low-density a-InGaZnO4 model with ρ = 4.75 g·cm⁻³, O atom (neighbours Ga at 1.76 Å (which has 4 O), Zn at 1.96 Å (3 O), Zn at 1.97 Å (3 O); 2.61 Å from the defect) at an O vacancy holding two H (charge 0; as two H on metals; the missing O was bonded to 1 In and 3 Zn; nearest metals Zn at 1.9 Å, In at 2.0 Å, Zn at 2.1 Å, Zn at 2.9 Å and Zn at 3.1 Å); LAK on r2SCAN geometries (remark: such values missed their lab check; a learned potential made the glass); C_Q(¹⁷O) -3.23 MHz; ηQ 0.53
formation of the WCl⁺/NH2⁻ ion pair in electron collisions with free WCl(NH2) molecules; PBE0-D3(BJ)//ωB97X-D3(BJ) (remark: not checked against measurements; a ground state's spin is unsure); reaction threshold energy from thermochemistry at 0 K 11.55 eV